rhombohedral ordered TlTa0.5Nb0.5O3 (R3) by HSE06 → atomic volume 20.5 Å3/atom
monoclinic Cs3AsTe3 (C2/c), (22-1) facet by r²SCAN+rVV10 → surface energy 0.30 J m-2